Computed values

When scandium oxysulfide (Sc2O2S) (space group P63/mmc) (carriers: electrons, per-atom: 0.02) is calculated with r2SCAN, the r2SCAN-calculated critical temperature for superconductivity at an electron doping level of 0.02 per atom is 0.8 K, the Tc (anisotropic, r2SCAN, 0.02 e⁻/atom doping) is 0.7 K, the electron-phonon coupling strength calculated with r2SCAN for 0.02 added electrons per atom is 0.35 and the Allen-Dynes logarithmic average frequency ωln for n-type doping of 0.02 carriers per atom, calculated with r2SCAN is 46.5 meV.